Simulation summary

Pd3SeS5 (space group R3); HSE06+D3(BJ); DOS near E_F (about ±0.2 eV) 0.183 states/eV per atom
Sr2CuO2I (space group R-3m); SevenNet-l3i5 (machine-learned potential) (remark: without LO-TO splitting); ω_max(Γ) 608 cm-1